* Ti$_{3}$Fe$_{2}$Co [P$\bar{3}$m1, no. 164]: r2SCAN mean Bader basin volume (Ti) 9.8 Å³, mean Bader basin volume (Fe) 16.5 Å³, mean Bader basin volume (Co) 16.4 Å³
* Tl5BrF4 [C2/m]: r2SCAN+rVV10 formation energy -1.64 eV/atom
* NaPbMoF6 [P-31c]: r2SCAN+U electron mass (in the ab plane) 1.1 m_e, electron mass (along c) 0.83 m_e
* Fe$_{2}$Ni$_{3}$Ir$_{2}$ [C2/m, no. 12]: r2SCAN volume 12.2 Å³/atom
* FrLa2AgS4 [Cmcm]: r2SCAN+rVV10 volume 28.5 Å³/atom
* Hf$_{3}$Zr$_{3}$Pt$_{4}$ [Pm, no. 6]: r2SCAN volume 20.0 Å³/atom
* BaFe2Se4 [I4/m]: r2SCAN shifted to the HSE06 gap calculated onset above band gap 0.37 eV, onset of direct absorption at 10 per μm 2.30 eV, direct absorption at 589 nm 0.00 per μm, efficiency of an ideal solar cell 0.5 μm thick by direct absorption 13.9 %
* Ag$_{5}$TeO$_{6}$ [C2/m, no. 12]: r2SCAN field gradient Vzz (Te) -5.88 ×10²¹ V/m², field gradient's asymmetry (Te) 0.29